Simulation summary

crystal & symmetry & case & functional & electronic density of states near the Fermi level (within about 0.4 eV) [states/eV per atom] \\
\hline
TiAuIn2 & P4/mmm & neutral Au vacancy, 32-atom cell & v2-sregTM & 0.602 \\